Simulation summary

Sr6Sc2Al4O15 (space group C2), point defect V_Sr, 4c site at fractional coordinates (0.16, 0.55, 0.97), growth optimized for forming this defect
functional: r2SCAN with HSE06 band edges
formation energy with Fermi level at valence band top (charge +2): 3.17 eV
formation energy with Fermi level at valence band top (charge +1): 4.23 eV
formation energy with Fermi level at valence band top (charge 0): 4.24 eV
formation energy with Fermi level at valence band top (charge -1): 5.54 eV
formation energy with Fermi level at valence band top (charge -2): 6.46 eV